First-principles data

At the r2SCAN+rVV10 level, Fe_4 adsorbed on TMS-functionalized α-cristobalite SiO2(101) (2.4 O-TMS and 2.4 OH groups per nm²) (remark: this method missed its lab check; reactions weren't searched for, so a lower one may exist) shows an energy of the surface-bond-breaking configuration relative to the lowest-energy intact configuration of -0.91 eV. According to r2SCAN+rVV10, a 4-atom Pt nanocluster on a single-layer 1T-PtSe2 nanosheet (remark: this method missed its lab check; reactions weren't searched for, so a lower one may exist) has an energy of the surface-bond-breaking configuration relative to the lowest-energy intact configuration of -0.09 eV. According to r2SCAN+rVV10, a 5-atom Nb cluster on Si(111), with one CH3 on each top Si atom (remark: this method missed its lab check; reactions weren't searched for, so a lower one may exist) has an energy of the surface-bond-breaking configuration relative to the lowest-energy intact configuration of -6.67 eV. According to r2SCAN+rVV10, Co_6/TiN(111) with 1 ML O in the next-layer N sites and H bonded to 1/3 of the O (remark: an idealized termination; this method missed its lab check; reactions weren't searched for, so a lower one may exist) has an energy of the surface-bond-breaking configuration relative to the lowest-energy intact configuration of -2.24 eV. According to r2SCAN+rVV10, monolayer MoTe2 with an adsorbed W_3 cluster (remark: this method missed its lab check; reactions weren't searched for, so a lower one may exist) has an energy of the surface-bond-breaking configuration relative to the lowest-energy intact configuration of -8.52 eV.